First-principles data

DFT-r2SCAN run on ordered CuBS0.5Te0.5Se (C2, #5) finished: E_f = -0.15 eV atom⁻¹
DFT-r2SCAN run on RhRuLaAs2 (I-4m2, #119) finished: E_f = -0.95 eV atom⁻¹
rev-vdW-DF2 run on PtLaI (P-3m1, #164) finished: E_f = -1.45 eV atom⁻¹
DFT-r2SCAN run on InKO2 (P63/mmc, #194) finished: E_f = -1.84 eV atom⁻¹
DFT-HSE06 run on ZnIrSr (Imma, #74) (remark: doubtful: it includes the strain energy of another functional's geometry) finished: E_f = -0.25 eV atom⁻¹
DFT-HSE06 run on Ti2PtAl5 (Cmmm) (remark: doubtful: it includes the strain energy of another functional's geometry) finished: E_f = -0.71 eV atom⁻¹
rVV10 run on Mg4IrAgSn2 (P-6m2) finished: E_f = -0.20 eV atom⁻¹
r2SCAN+SOC run on GaAl3AsSb3 (P3m1) finished: E_f = -0.28 eV atom⁻¹
DFT-PBEsol run on AgSbO2 (C2/c, #15) finished: E_f = -0.83 eV atom⁻¹
OFR2 run on BaKBO3 (C2/m, #12) finished: E_f = -2.53 eV atom⁻¹
optB86b-vdW run on ZnAgY (P-6m2, #187) finished: E_f = -0.36 eV atom⁻¹
DFT-HSE06 run on InVO4 (Cmcm) (remark: doubtful: it includes the strain energy of another functional's geometry) finished: E_f = -2.16 eV atom⁻¹
GAM run on InAl3P2Bi2 (Amm2) finished: E_f = 0.40 eV atom⁻¹
PET-OMat-S (machine-learned potential) run on Sr2MgZn (R3m) finished: E_f = -0.06 eV atom⁻¹
PET-OMAD-S (machine-learned potential) run on ordered Cs0.5K0.5LiTe (P-3m1, #164) finished: E_f = -1.02 eV atom⁻¹
PET-OMat-S (machine-learned potential) run on ordered HfSi0.25Ge0.75 (Pm, #6) finished: E_f = -0.67 eV atom⁻¹